Task: estimate the DFT (r2SCAN) result for FeCr2B2 (Immm).
Answer: 3d-projected electron count per Cr site in the occupied bands 5.1, mean energy of the filled chromium 3d states measured from the Fermi level -2.62 eV, 3d-projected electron count per Fe site in the occupied bands 6.8, mean energy of the filled iron 3d states measured from the Fermi level -2.72 eV, 2p-projected electron count per B site in the occupied bands 2.6 and mean energy of the filled boron 2p states measured from the Fermi level -4.82 eV

Q: What does DFT (r2SCAN) give for Li2MnSiS4 (I-4)?
A: The 3d-projected electron count per Mn site in the occupied bands is 5.3, the Mn 3d-band center vs. VBM (occupied states) is -2.14 eV, the 3p-projected electron count per Si site in the occupied bands is 2.2, the 3p-projected electron count per S site in the occupied bands is 5.0 and the S 3p-band center vs. VBM (occupied states) is -2.38 eV.

Q: What does DFT (r2SCAN) give for Na3PaZr2Se6 (P-1)?
A: The 6d-projected electron count per Pa site in the occupied bands is 2.6, the 5f-projected electron count per Pa site in the occupied bands is 1.8, the mean energy of the filled protactinium 5f states measured from the Fermi level is -1.27 eV, the 4d-projected electron count per Zr site in the occupied bands is 2.9, the mean energy of the filled zirconium 4d states measured from the Fermi level is -2.99 eV and the 4p-projected electron count per Se site in the occupied bands is 4.7.

Task: estimate the DFT (r2SCAN) result for GdBe2B5O11 (Pna21).
Answer: 2p-projected electron count per O site in the occupied bands 4.9 and O 2p-band center vs. VBM (occupied states) -2.97 eV

Task: estimate the r2SCAN+rVV10 result for Bi2Au2Na3K (Pm).
Answer: 3p-projected electron count per K site in the occupied bands 6.0, K 3p-band center vs. VBM (occupied states) -14.49 eV, 5d-projected electron count per Au site in the occupied bands 9.8, Au 5d-band center vs. VBM (occupied states) -3.82 eV, 6s-projected electron count per Bi site in the occupied bands 1.8 and Bi 6s-band center vs. VBM (occupied states) -10.43 eV

Task: estimate the r2SCAN+rVV10 result for RuPbTlCl6 (P-31c).
Answer: 6s-projected electron count per Tl site in the occupied bands 2.0, Tl 6s-band center vs. VBM (occupied states) -4.17 eV, 6p-projected electron count per Tl site in the occupied bands 0.8, 6s-projected electron count per Pb site in the occupied bands 2.0, Pb 6s-band center vs. VBM (occupied states) -7.42 eV and 6p-projected electron count per Pb site in the occupied bands 1.2

Q: What does DFT (r2SCAN) give for Ag2Mg3La (P6/mmm)?
A: The 5d-projected electron count per La site in the occupied bands is 2.7, the mean energy of the filled lanthanum 5d states measured from the Fermi level is -1.38 eV, the 4f-projected electron count per La site in the occupied bands is 0.1, the mean energy of the filled lanthanum 4f states measured from the Fermi level is -1.27 eV, the 4d-projected electron count per Ag site in the occupied bands is 9.8 and the mean energy of the filled silver 4d states measured from the Fermi level is -5.21 eV.

Q: What does DFT (r2SCAN) give for Zn(HSeO3)2 (P21/c)?
A: The 3d-projected electron count per Zn site in the occupied bands is 9.9, the Zn 3d-band center vs. VBM (occupied states) is -3.84 eV, the 1s-projected electron count per H site in the occupied bands is 0.4, the H 1s-band center vs. VBM (occupied states) is -6.63 eV, the 4p-projected electron count per Se site in the occupied bands is 2.1 and the Se 4p-band center vs. VBM (occupied states) is -4.61 eV.

Q: What does DFT (r2SCAN) give for NbTi6Sb (Amm2)?
A: The 5p-projected electron count per Sb site in the occupied bands is 3.8 and the mean energy of the filled antimony 5p states measured from the Fermi level is -4.05 eV.

Task: estimate the DFT (r2SCAN) result for Ho4O7BCl (P21/c).
Answer: 5d-projected electron count per Ho site in the occupied bands 1.2, Ho 5d-band center vs. VBM (occupied states) -2.32 eV, 2p-projected electron count per B site in the occupied bands 1.0, B 2p-band center vs. VBM (occupied states) -4.65 eV, 2p-projected electron count per O site in the occupied bands 4.9 and O 2p-band center vs. VBM (occupied states) -1.95 eV

Q: What does r2SCAN+rVV10 give for MgLi4Br6 (Cc)?
A: The 4p-projected electron count per Br site in the occupied bands is 5.7 and the Br 4p-band center vs. VBM (occupied states) is -1.16 eV.

Q: What does DFT (r2SCAN) give for Fe4NdSb12 (Im-3)?
A: The 5p-projected electron count per Sb site in the occupied bands is 3.3 and the mean energy of the filled antimony 5p states measured from the Fermi level is -3.25 eV.

Task: estimate the r2SCAN+U result for TaFeO4 (Pnc2).
Answer: 3d-projected electron count per Fe site in the occupied bands 5.6, Fe 3d-band center vs. VBM (occupied states) -5.66 eV, 5d-projected electron count per Ta site in the occupied bands 2.3, Ta 5d-band center vs. VBM (occupied states) -4.09 eV, 2p-projected electron count per O site in the occupied bands 5.0 and O 2p-band center vs. VBM (occupied states) -2.73 eV

Task: estimate the DFT (r2SCAN) result for Hf3ScY2N6 (C2/m).
Answer: 2p-projected electron count per N site in the occupied bands 4.2 and mean energy of the filled nitrogen 2p states measured from the Fermi level -4.84 eV

Task: estimate the r2SCAN+rVV10 result for C6H20Br2N2O2 (P-1).
Answer: 2p-projected electron count per C site in the occupied bands 3.0, C 2p-band center vs. VBM (occupied states) -5.34 eV, 1s-projected electron count per H site in the occupied bands 0.6, H 1s-band center vs. VBM (occupied states) -5.61 eV, 2p-projected electron count per O site in the occupied bands 5.0 and O 2p-band center vs. VBM (occupied states) -4.17 eV

Q: What does r2SCAN+rVV10 give for PtRb5O2Se (P4/mmm)?
A: The 4p-projected electron count per Rb site in the occupied bands is 6.0, the Rb 4p-band center vs. VBM (occupied states) is -12.21 eV, the 5d-projected electron count per Pt site in the occupied bands is 8.6, the Pt 5d-band center vs. VBM (occupied states) is -2.78 eV, the 2p-projected electron count per O site in the occupied bands is 5.1 and the O 2p-band center vs. VBM (occupied states) is -3.44 eV.

Q: What does DFT (r2SCAN) give for Y3FeAl3Ge2 (P-62m)?
A: The 4s-projected electron count per Ge site in the occupied bands is 1.3, the mean energy of the filled germanium 4s states measured from the Fermi level is -8.88 eV, the 4p-projected electron count per Ge site in the occupied bands is 3.1 and the mean energy of the filled germanium 4p states measured from the Fermi level is -2.71 eV.

Task: estimate the DFT (r2SCAN) result for Sr3Ni2Ir7 (R-3m).
Answer: 3d-projected electron count per Ni site in the occupied bands 8.8, mean energy of the filled nickel 3d states measured from the Fermi level -1.91 eV, 5d-projected electron count per Ir site in the occupied bands 8.1 and mean energy of the filled iridium 5d states measured from the Fermi level -2.66 eV

Q: What does r2SCAN+rVV10 give for MgSn3Br2Cl6 (C2/m)?
A: The 5s-projected electron count per Sn site in the occupied bands is 2.0, the Sn 5s-band center vs. VBM (occupied states) is -4.98 eV, the 5p-projected electron count per Sn site in the occupied bands is 1.3, the 4p-projected electron count per Br site in the occupied bands is 5.3, the Br 4p-band center vs. VBM (occupied states) is -2.55 eV and the 3p-projected electron count per Cl site in the occupied bands is 5.5.

Q: What does r2SCAN+rVV10 give for C10H18O6Zn (P21/c)?
A: The 3d-projected electron count per Zn site in the occupied bands is 10, the Zn 3d-band center vs. VBM (occupied states) is -3.91 eV, the 1s-projected electron count per H site in the occupied bands is 0.6, the H 1s-band center vs. VBM (occupied states) is -5.39 eV, the 2p-projected electron count per C site in the occupied bands is 2.7 and the C 2p-band center vs. VBM (occupied states) is -4.93 eV.

Q: What does r2SCAN+rVV10 give for SnInAg2Se4 (Pmn21)?
A: The 4d-projected electron count per Ag site in the occupied bands is 9.8, the mean energy of the filled silver 4d states measured from the Fermi level is -3.91 eV, the 5s-projected electron count per In site in the occupied bands is 1.1, the mean energy of the filled indium 5s states measured from the Fermi level is -6.86 eV, the 5p-projected electron count per In site in the occupied bands is 1.6 and the 5s-projected electron count per Sn site in the occupied bands is 1.6.

Task: estimate the DFT (r2SCAN) result for InPt7Ge2 (I4/mmm).
Answer: 5d-projected electron count per Pt site in the occupied bands 9.0, mean energy of the filled platinum 5d states measured from the Fermi level -3.42 eV, 5s-projected electron count per In site in the occupied bands 1.1, mean energy of the filled indium 5s states measured from the Fermi level -6.82 eV, 5p-projected electron count per In site in the occupied bands 2.1 and mean energy of the filled indium 5p states measured from the Fermi level -4.60 eV

Task: estimate the DFT (r2SCAN) result for TiPaRbO5 (C2/c).
Answer: 4p-projected electron count per Rb site in the occupied bands 6.0, Rb 4p-band center vs. VBM (occupied states) -8.33 eV, 6d-projected electron count per Pa site in the occupied bands 1.6, Pa 6d-band center vs. VBM (occupied states) -2.76 eV, 5f-projected electron count per Pa site in the occupied bands 1.5 and Pa 5f-band center vs. VBM (occupied states) -1.62 eV

Task: estimate the DFT (r2SCAN) result for Ga2Ru2SrB (P4/mmm).
Answer: 4d-projected electron count per Ru site in the occupied bands 7.4, mean energy of the filled ruthenium 4d states measured from the Fermi level -2.49 eV, 4s-projected electron count per Ga site in the occupied bands 1.2, mean energy of the filled gallium 4s states measured from the Fermi level -6.61 eV, 4p-projected electron count per Ga site in the occupied bands 2.2 and mean energy of the filled gallium 4p states measured from the Fermi level -2.69 eV

Task: estimate the DFT (r2SCAN) result for GaCo2Tb6 (Immm).
Answer: 5d-projected electron count per Tb site in the occupied bands 2.1, mean energy of the filled terbium 5d states measured from the Fermi level -1.51 eV, 3d-projected electron count per Co site in the occupied bands 7.9, mean energy of the filled cobalt 3d states measured from the Fermi level -1.68 eV, 4s-projected electron count per Ga site in the occupied bands 1.2 and mean energy of the filled gallium 4s states measured from the Fermi level -6.18 eV

Task: estimate the r2SCAN+rVV10 result for Bi2CdCs4 (R-3m).
Answer: 6p-projected electron count per Bi site in the occupied bands 4.6 and Bi 6p-band center vs. VBM (occupied states) -0.66 eV

Q: What does r2SCAN+rVV10 give for C6H2O2F4 (P21/c)?
A: The 2p-projected electron count per F site in the occupied bands is 5.3 and the F 2p-band center vs. VBM (occupied states) is -6.48 eV.

Q: What does r2SCAN+rVV10 give for Nb2CuTe4 (P3m1)?
A: The 3d-projected electron count per Cu site in the occupied bands is 9.8, the mean energy of the filled copper 3d states measured from the Fermi level is -3.07 eV, the 4d-projected electron count per Nb site in the occupied bands is 4.4, the mean energy of the filled niobium 4d states measured from the Fermi level is -2.14 eV, the 5s-projected electron count per Te site in the occupied bands is 1.7 and the mean energy of the filled tellurium 5s states measured from the Fermi level is -11.46 eV.

Task: estimate the r2SCAN+rVV10 result for GaZnCsBr4 (P21/m).
Answer: 5p-projected electron count per Cs site in the occupied bands 6.0, Cs 5p-band center vs. VBM (occupied states) -7.52 eV, 3d-projected electron count per Zn site in the occupied bands 10, Zn 3d-band center vs. VBM (occupied states) -6.25 eV, 4s-projected electron count per Ga site in the occupied bands 1.9 and Ga 4s-band center vs. VBM (occupied states) -2.95 eV

Q: What does r2SCAN+rVV10 give for CsAgPaSe4 (P21/m)?
A: The 5p-projected electron count per Cs site in the occupied bands is 6.0, the mean energy of the filled cesium 5p states measured from the Fermi level is -8.96 eV, the 4d-projected electron count per Ag site in the occupied bands is 9.7, the mean energy of the filled silver 4d states measured from the Fermi level is -4.72 eV, the 6d-projected electron count per Pa site in the occupied bands is 2.8 and the 5f-projected electron count per Pa site in the occupied bands is 1.7.

Q: What does DFT (r2SCAN) give for La3Ni7Ge4 (C2/m)?
A: The 4s-projected electron count per Ge site in the occupied bands is 1.4, the mean energy of the filled germanium 4s states measured from the Fermi level is -9.02 eV, the 4p-projected electron count per Ge site in the occupied bands is 3.0 and the mean energy of the filled germanium 4p states measured from the Fermi level is -3.32 eV.

Q: What does DFT (r2SCAN) give for Al5Mn3 (I4/mmm)?
A: The 3d-projected electron count per Mn site in the occupied bands is 5.9, the mean energy of the filled manganese 3d states measured from the Fermi level is -2.53 eV, the 3p-projected electron count per Al site in the occupied bands is 2.4 and the mean energy of the filled aluminum 3p states measured from the Fermi level is -4.21 eV.